DFT results

[GGA-PBEsol] HfZrB4 [Immm]: longitudinal speed of sound in a polycrystal = 8.199 km/s, transverse speed of sound in a polycrystal = 5.333 km/s, elastic Debye temperature = 810.8 K
[GGA-PBEsol] Cd2GeSiAs3P [P1]: longitudinal speed of sound in a polycrystal = 4.635 km/s, transverse speed of sound in a polycrystal = 2.512 km/s, elastic Debye temperature = 291.1 K
[GGA-PBEsol] FePdNi [I4mm]: longitudinal speed of sound in a polycrystal = 5.662 km/s, transverse speed of sound in a polycrystal = 2.935 km/s, elastic Debye temperature = 424.6 K
[MACE-MPA-0 (machine-learned potential)] ScMnFe4 [F-43m]: longitudinal speed of sound in a polycrystal = 5.726 km/s, transverse speed of sound in a polycrystal = 3.178 km/s, elastic Debye temperature = 442.6 K
[GGA-PBEsol] Li3CoNi5Ge3 [Imm2]: longitudinal speed of sound in a polycrystal = 5.259 km/s, transverse speed of sound in a polycrystal = 2.311 km/s, elastic Debye temperature = 350.4 K
[GGA-PBEsol] Y2ScRh3Ni3In3 [Imm2]: longitudinal speed of sound in a polycrystal = 4.417 km/s, transverse speed of sound in a polycrystal = 1.786 km/s, elastic Debye temperature = 235.8 K
[HSE06 hybrid DFT] ZrVCo [Imma] (remark: doubtful: it relaxed to a cell whose proportions differ from the given one's by over 8%): longitudinal speed of sound in a polycrystal = 5.916 km/s, transverse speed of sound in a polycrystal = 2.939 km/s, elastic Debye temperature = 400.6 K
[PET-OMAD-S (machine-learned potential)] antiperovskite Cr3GaN: longitudinal speed of sound in a polycrystal = 7.341 km/s, transverse speed of sound in a polycrystal = 4.022 km/s, elastic Debye temperature = 604.6 K
[GGA-PBEsol] TiWAl [Cmcm]: longitudinal speed of sound in a polycrystal = 5.419 km/s, transverse speed of sound in a polycrystal = 2.819 km/s, elastic Debye temperature = 377.4 K
[GGA-PBEsol] Ca2Cu3 [Immm]: longitudinal speed of sound in a polycrystal = 4.415 km/s, transverse speed of sound in a polycrystal = 2.303 km/s, elastic Debye temperature = 286.3 K
[GGA-PBEsol] V2MoP3 [R32]: longitudinal speed of sound in a polycrystal = 7.953 km/s, transverse speed of sound in a polycrystal = 4.688 km/s, elastic Debye temperature = 651.7 K
[HSE06 hybrid DFT] Mg2Sc6NO [Fm-3m]: longitudinal speed of sound in a polycrystal = 7.751 km/s, transverse speed of sound in a polycrystal = 4.797 km/s, elastic Debye temperature = 599.5 K